PbO2 in Pnma | DFT (r2SCAN) | ε1 at 633 nm 6.7 | imaginary part of the dielectric function at 633 nm 3.1
La5Zn in P4/mmm | DFT (r2SCAN) | ε1 at 633 nm -8.5 | imaginary part of the dielectric function at 633 nm 22
Pt₄Pd₄Nb in I4/mmm | DFT (r2SCAN) | ε1 at 633 nm -3.5 | imaginary part of the dielectric function at 633 nm 34
NiScB₄ in Pbam | DFT (r2SCAN) | ε1 at 633 nm 4.3 | imaginary part of the dielectric function at 633 nm 13
Mo4SnGeC2 in P-6m2 | DFT (r2SCAN) | ε1 at 633 nm -7.2 | imaginary part of the dielectric function at 633 nm 22
AgRh₅Mg₂B₂ in P4/mbm | DFT (r2SCAN) | ε1 at 633 nm -3.5 | imaginary part of the dielectric function at 633 nm 20
Zn₈Cu₂Pt in Imm2 | DFT (r2SCAN) | ε1 at 633 nm -8.3 | imaginary part of the dielectric function at 633 nm 18
Co₂KAs₂ in I4/mmm | DFT (r2SCAN) | ε1 at 633 nm -2.6 | imaginary part of the dielectric function at 633 nm 16